First-principles data

monoclinic As₁₆S₁₇ in P2 by r2SCAN, static, by perturbation theory => static powder d_eff 10.01 pm/V, maximum static SHG coefficient for parallel polarizations 16.76 pm/V